First-principles data

| Crystal | Space group | Case | Theory | Vacuum work function [eV] |
|---|---|---|---|---|
| Ru3GeSi2 | P4/mmm | (110) facet, 4.2 Å slab | DFT (PBEsol) | 4.83 |
| Sc3RhAl3Sn2 | P-62m | (10-10) facet, 18.0 Å slab | r2SCAN meta-GGA | 3.79 |